DFT results

When a polar Pca2_1 Hf₀.₅Zr₀.₅O₂(001) slab between two RhAl(110) electrodes held at the same potential (8 cation planes thick, ordered alloy, CsCl-type RhAl strained to fit the film, abrupt single-domain model, polarization counted from cubic fluorite, polarized from bottom to top, with one O vacancy in the outermost layer at the bottom interface, one per 79 Å², neutral cell) is calculated with RPBE on r2SCAN+rVV10 geometries (remark: not checked against measurements), the uncorrected E_form per vacancy with μ set by O₂ at 0 K is 2.85 eV.
We ran ωB97M-V/SMD//B3LYP-D4 on the intermediate species in Si–Ge bond rupture through attack of OH⁻ on SiH₂(OH)-Ge(SiH₃)₃ (a molecular model of SiGe) in aqueous medium (3 further explicit waters, etchant at 1 mol/L, direct path with no adduct; at this point: with the bond broken and a new group on the center) and found that its IAO partial charge of the central Si is 1.37 e and its leaving Ge atom charge (IAO) is -0.62 e.
When the reaction Ru(PhEt)(Et-chd) → Ru(PhEt)* + Et-chd (Ru(PhEt)(Et-chd) = (1-ethyl-1,4-cyclohexadiene)(ethylbenzene)ruthenium) at a full inhibitor layer of acetylacetone (enol) (bound by Hacac + NH2* → C5H7O2* + NH3; 3.4 per nm²) on a-Si₃N₄ with 4.3 NH₂/nm² and 4.3 NH/nm² (1.16 nm² surface unit cell) is calculated with r2SCAN+rVV10 (remark: not checked against measurements; crowded by its periodic images; from a constrained structure, not a true saddle; its edge-sharing tetrahedra may be unusually reactive; one patch of a glass that a learned potential made; the slab has a lower form), the reaction barrier from the adsorbed state is 5.65 eV.
We ran harmonic transition-state theory on r2SCAN+rVV10//rev-vdW-DF2 on the reaction cyclo[C(CH3)(O)CHCHCHCH]* → CH3C(O)CHCHCHCH* on Ir(211) (remark: the same calculation in rev-vdW-DF2 missed its lab check on barriers) and found that its log10 of the forward rate coefficient in s⁻¹ at 200 °C is 1.8, its log10 of the forward rate coefficient in s⁻¹ at 300 °C is 3.8, its log10 of the forward rate coefficient in s⁻¹ at 400 °C is 5.3 and its log10 kb(300 °C) in s⁻¹, backward reaction is 1.4.
When Ga at the coincidence interface of Cu(111) with Ru(0001) (one solute atom per 0.72 nm², matched at 13:12 surface cells, rotated by 16.1°, Ru strained by -2.7% and -2.7%) is calculated with PBEsol (remark: the same calculation in r2SCAN missed its lab check; an idealized interface, with no sites tried inside the Ru; the conductor would break within itself first), the Rice-Wang change in work of separation per solute atom, solute on the Cu fracture surface (negative if embrittling) is -0.17 eV.
When a titanium-for-hafnium substitution complexed with interstitial hydrogen (Ti_Hf–Hᵢ) in monoclinic HfZrO₄ [Pc] (polar orthorhombic phase, alternating Hf and Zr (001) layers, charge state +1, C1 symmetry) is calculated with r2SCAN, the H-O bond distance at the defect site is 0.971 angstrom, the H···A distance (A = nearest acceptor faced by the defect H, here O) is 2.104 angstrom and the total magnetic moment (spin contribution) is 0 μ_B.
We ran r2SCAN + Boltzmann transport on tetragonal Ni₂B [I4/mcm] (remark: this method missed its lab check) and found that its electron-phonon resistivity at 295 K along [100] is 9.46 uOhm cm, its c-axis phonon-limited resistivity at 295 K is 6.05 uOhm cm and its ρph,avg at 295 K (average over directions) is 7.97 uOhm cm.
When an O atom (bonded to 2 In and 2 Zn; 2.74 Å from the defect) at an O vacancy holding one H (charge +1; as H on metal; the missing O was bonded to 3 In and 1 Zn; nearest metals Zn at 2.1 Å, In at 2.1 Å, In at 2.6 Å, In at 3.1 Å and In at 3.2 Å) in amorphous indium-zinc oxide (1:2 In:Zn) is calculated with r2SCAN (remark: not checked against measurements; a learned potential made the glass; without the cell's charged background, about 0.2 eV higher per unit of positive charge; with the core hole its sign may differ), the O 1s binding energy shift in the initial-state approximation, relative to the O mean in the pristine film is 0.19 eV and the initial-state chemical shift of the O 1s XPS binding energy from the same atom's defect-free value is 0.07 eV.